* orthorhombic AuCu4Sn3 (space group Pmm2), substitutional Pt on the Au site (Pt_Au), 1 in 4: vdW-DF-cx density of states within about 0.4 eV of the Fermi level 0.408 states/eV per atom
* TiMo2NbTe3Se5 (space group Pm): rev-vdW-DF2 density of states within about 0.4 eV of the Fermi level 0.648 states/eV per atom, energy of mixing from TiMo2NbSe8 and TiMo2NbTe8 in the Pmm2 structure 8.413 meV/atom